According to LDA, Ta on the Nb site (Ta_Nb) in NbW2Mo in Fm-3m (Ta doping level: 25%) has a density of states within about 0.4 eV of the Fermi level of 0.426 states/eV per atom.
According to HSE06, neutral N at an interstitial site (N_i) in WRu2Ni in P4/mmm (32 atoms per supercell) has a density of states within about 0.4 eV of the Fermi level of 0.442 states/eV per atom.
According to rev-vdW-DF2, a neutral Cd vacancy (V_Cd) (site 3 of 3) in CdSnO2 in Pm (24-atom supercell, elemental reference states) has a defect formation energy of 1.1 eV.
At the HSE06 level, Ge on the Te site (Ge_Te) in zincblende beryllium telluride (1 in every 27 substituted) shows a computed widest gap near the Fermi level of 1.365 eV, a net spin moment of the cell of 2 μB and a largest spin moment on one atom of 0.481 μB. In the lab, undoped BeTe (F-43m) shows a band gap of 2.8 eV.
According to HSE12s, a (11-20) slab of KCaBiI6 in P312 (t_film = 7.9 Å) has a computed smallest direct gap of 3.085 eV.
According to r2SCAN, Zr on the Y site (Zr_Y) (6-fold site) in Y5In3 in C2/c (1 in every 20 substituted) (remark: doubtful: the average over energy may be far from the value at the Fermi level itself, and can even change the other way) has a density of states within about 0.4 eV of the Fermi level of 0.808 states/eV per atom.
At the r2SCAN level, neutral Fe on the Rh site (Fe_Rh) in Ca3RhFeO6 in R-3c (44-atom supercell, elemental reference states) shows a defect formation energy of -1.2 eV.
At the PBEsol level, SrRuIrGa2 in I-4m2 shows a bulk modulus of 96 GPa.
At the OFR2 level, CaY2O4 in Fd-3m shows a computed band gap of 4.3 eV.
According to r2SCAN, Cu2CdSnSTe3 in Cm has a computed widest gap near the Fermi level of 0.391 eV and a computed gap between filled and empty levels of 0.172 eV.
According to vdW-DF2, neutral O at an interstitial site (O_i) in Ba2InGa7 in P-4m2 (30 atoms per supercell) has a density of states within about 0.4 eV of the Fermi level of 0.285 states/eV per atom.
According to HISS+SOC, a (100) slab of sodium monouranate in Pbam (t_film = 8.5 Å) (remark: doubtful: the k-points may have missed a band edge, or a crossing of bands) has an electron affinity of 3.0 eV.